Formula; Symmetry; Case; Theory; Remark; Result
tetragonal ZrBaO2Se; P4/mmm; -; r²SCAN; -; atomic volume 19.7 Å^3/atom
monoclinic VTa2C3; C2/c; -; PET-OMat-S (machine-learned potential); -; atomic volume 10.6 Å^3/atom
trigonal PbAg2PI; P3m1; -; rev-vdW-DF2; -; calculated smallest direct gap 0.689 eV
monoclinic LaBa2SbO6; C2/m; under 6 GPa pressure; HSE06@PBE; -; calculated smallest direct gap 6.298 eV
orthorhombic ordered Sn0.125Ge0.125Si0.75; Amm2; -; GGA-PBE; doubtful: the gap is so narrow that the bands may be crossed or inverted; calculated smallest direct gap 0.390 eV
tetragonal TaNaSO2; P4/mmm; under biaxial strain of +2% in the (110) plane; WC; -; calculated smallest direct gap 1.293 eV
orthorhombic CuGdBaTe3; Cmcm; -; PBE+U; -; largest local magnetic moment (spin contribution) 6.880 Bohr magnetons
cubic FeNi; Pm-3m; -; GGA-PBE; -; ΔEf 0.08 eV per atom